Computed values

## Ti2MoTl (P4/mmm, No. 123)
r2SCAN results
remark: the magnetic order is undecided
largest atomic moment: 0.18 μB
magnetisation: 0.00 T
size of the spin polarisation at Fermi level: 0.00 %
lead of parallel spins over the best other order: -2 meV per magnetic atom

## Na2WO4 (Fd-3m, No. 227)
r2SCAN results
largest acousto-optic figure of merit for longitudinal sound: 2.06 10⁻¹⁵ s³/kg
largest Brillouin figure n⁷p²/ρv: 68.2 10⁻⁹ m² s/kg
change of the mean refractive index with pressure: 6.03 10⁻³ per GPa
largest stress-optic coefficient: 4.80 per TPa

## GeO (P212121)
r2SCANh results
volume: 15 Å³ per atom

## MgAlO(BO3) (Ccc2, No. 37)
HSE06 results
theoretical band gap: 6.5 eV

## CsTlSiS3 (C2/m)
r2SCAN+rVV10 results
volume: 30 Å³ per atom

## La2Si3O9 (P63/m)
r2SCAN results
lattice thermal conductivity in its best direction at 300 K by the Boltzmann equation in r2SCAN: 3.12 W/(m K)

## TiW2Ge6(021) (C222, No. 21)
r2SCAN results
surface energy: 1.2 J/m²

## BaTi6O13 (P-1, No. 2)
r2SCANh results
theoretical least direct gap: 4.07 eV
theoretical band gap with spin-orbit coupling: 4.04 eV
density: 4.60 g/cm³
energy above competing phases: 2 meV/atom

## Sr2MnO4 (I4/mmm)
r2SCAN results
shear modulus: 85 GPa
Young's modulus: 211 GPa

## Li2Ca6Zn(100) (Fmmm, No. 69)
r2SCAN results
work function: 2.9 eV

## NaIn(CO3)2 (R-3, No. 148)
r2SCAN, of the electrons alone, at long wavelengths results
birefringence: 0.244
refractive index: 1.662

## HgIn2Se3 (C2/m)
r2SCAN+rVV10 results
volume: 31 Å³ per atom

## MnRh3(221) (Pm-3m, No. 221)
r2SCAN results
work function: 4.6 eV

## Sm2Fe15Al2N3 (R-3m, No. 166)
r2SCAN results
remark: 4f moments left out
largest atomic moment: 2.74 μB
magnetisation: 1.56 T
size of the spin polarisation at Fermi level: 28 %
lead of parallel spins over the best other order: 121 meV per magnetic atom

## C6Te2F12 (P21/c), (001) surface
r2SCAN results
surface energy: 0.0 J/m²

## ScPd6In8 (R-3, No. 148)
r2SCAN results
net magnetic moment: 0.0 μB per atom

## Ba4Bi2O (I4mm, No. 107)
r2SCAN results
net magnetic moment: 0.0 μB per atom

## schafarzikite-type MnSb2O4(100)
r2SCAN results
surface energy: 0.4 J/m²

## Er3RuC4(110) (Immm, No. 71)
r2SCAN results
surface energy: 1.6 J/m²

## Ag3BiMg2O6 (R-3c)
HSE06 with spin-orbit coupling results
density-of-states mass of the n side's electrons: 0.50 mₑ
theoretical excess of its least direct gap over that gap: 0.00 eV

## In2Ga4O9 (P-3c1)
AMSET without the carriers' screening of phonons (r2SCAN's bands fitted to HSE06's, with spin-orbit coupling) results
mobility of electrons at 900 K by AMSET: 25 cm²/(V s)
peak power factor with electrons at 900 K by AMSET: 2.8 μW/(cm K²)
Seebeck coefficient with 10¹⁹ electrons per cm³ at 900 K by AMSET: -238 μV/K
peak figure of merit with electrons at 900 K for an assumed lattice: 0.20
mobility of electrons at 900 K by AMSET along the second-best axis: 25 cm²/(V s)
rate at which polar phonons scatter electrons in the pure crystal at 900 K: 274.4 per ps

## MgCd4S5 (I-4), Na on Cd's site
the study of a defect (r2SCAN+rVV10, against HSE06's band edges, with one trapped carrier's self-interaction removed) results
defect's formation energy in mid-gap, under the growth that favours it: 0.69 eV

## In4GeS4(110) (Pa-3, No. 205)
r2SCAN results
surface energy: 0.7 J/m²

## MnAl2 (I4/mmm, No. 139)
r2SCAN, for the best-conducting or the mean polarisation results
remark: above a zero of ε1 at 1.76 eV that is too damped to count
energy of the lowest plasmon for the best-conducting or the mean polarisation: 18.04 eV